First-principles data

Task: estimate the HSE result for monoclinic Cu4Zn2SnGeSe8 (space group C2) (remark: doubtful: the cell may not be fully relaxed).
Answer: cell length a 8.042 Å, b-axis lattice constant 11.28 Å, cell length c 8.049 Å, density ρ 5.497 g/cc and average nearest-neighbor distance 2.433 Å

Task: estimate the HSE result for trigonal BaMg2P2O8 (space group P-3) (biaxially strained by -2% in the (0001) plane).
Answer: cell length a 5.226 Å, cell length c 8.248 Å, density ρ 3.199 g/cc, average nearest-neighbor distance 1.674 Å, shortest O–X distance (X in the first shell) 1.506 Å and longest O bond length in the first coordination shell 1.537 Å